Within hybrid DFT (HSE06), the InLa2Rh2 (100) surface in P4/mbm (film 7.6 angstroms in thickness) (remark: doubtful: it includes the strain energy of another functional's geometry) is found to have a γ_surf of 0.9 J/m2.